Computed values

BY₅ in P6₃/mmc | r2SCAN | ρ_calc: 4.31 g/cm3 | formation energy ΔEcp relative to the most competing phases: 255 meV/atom | atomisation energy per atom: 4.37 eV atom⁻¹ | Fermi-level density of states: 0.60 per eV per atom
Cs3SI in Pnma | r2SCAN | ρ_calc: 3.37 g/cm3 | formation energy ΔEcp relative to the most competing phases: 55 meV/atom | atomisation energy per atom: 2.65 eV atom⁻¹
ReO3-type F₃Fe in Pm3̄m | r2SCAN+U | ρ_calc: 3.27 g/cm3 | formation energy ΔEcp relative to the most competing phases: 9 meV/atom; vs measured: F3Fe (R-3c): density = 3.5 g/cm³
Hf₃N₃Y in R3m | r2SCAN | ρ_calc: 11.25 g/cm3 | formation energy ΔEcp relative to the most competing phases: 34 meV/atom | atomisation energy per atom: 7.05 eV atom⁻¹ | Fermi-level density of states: 0.35 per eV per atom
NiSe2 in Pnma | r2SCAN+rVV10 | ρ_calc: 6.57 g/cm3 | formation energy ΔEcp relative to the most competing phases: 52 meV/atom | atomisation energy per atom: 3.73 eV atom⁻¹ | Fermi-level density of states: 0.42 per eV per atom; vs measured: NiSe2 (Pa-3): density = 6.7948 g/cm³ (300 K)
MoNbSn₂ in Pmma | r2SCAN | ρ_calc: 6.95 g/cm3 | formation energy ΔEcp relative to the most competing phases: 63 meV/atom | atomisation energy per atom: 4.68 eV atom⁻¹ | Fermi-level density of states: 0.39 per eV per atom
La₂O₅Sn₂ in Cmme | r2SCAN+rVV10 | ρ_calc: 5.44 g/cm3 | formation energy ΔEcp relative to the most competing phases: 170 meV/atom | atomisation energy per atom: 5.92 eV atom⁻¹
Ga₂HgS₂ in P3̄m1 | r2SCAN+rVV10 | ρ_calc: 6.01 g/cm3 | formation energy ΔEcp relative to the most competing phases: 7 meV/atom | atomisation energy per atom: 3.20 eV atom⁻¹ | Fermi-level density of states: 0.07 per eV per atom
Cu₃RuSi₃ in R3 | r2SCAN | ρ_calc: 6.70 g/cm3 | formation energy ΔEcp relative to the most competing phases: 183 meV/atom | atomisation energy per atom: 4.67 eV atom⁻¹ | Fermi-level density of states: 0.32 per eV per atom
Ge₂HfN₅Y in Pmc2₁ | r2SCAN | ρ_calc: 6.90 g/cm3 | formation energy ΔEcp relative to the most competing phases: 110 meV/atom | atomisation energy per atom: 5.59 eV atom⁻¹
Cd3TeO5 in P-1 | r2SCAN+rVV10 | ρ_calc: 7.06 g/cm3 | formation energy ΔEcp relative to the most competing phases: 89 meV/atom | atomisation energy per atom: 3.53 eV atom⁻¹
CaNiScO4 in P21 | r2SCAN+U | ρ_calc: 4.52 g/cm3 | formation energy ΔEcp relative to the most competing phases: 90 meV/atom